r2SCAN+U and HSE06 gives CoMnCr2O6 (R3, rhombohedral) an elastic constant (C15) of -2.4 GPa.
r²SCAN gives ordered CdSn0.5Si0.5P2 (I-4, tetragonal) an elastic constant (C16) of 0.8 GPa.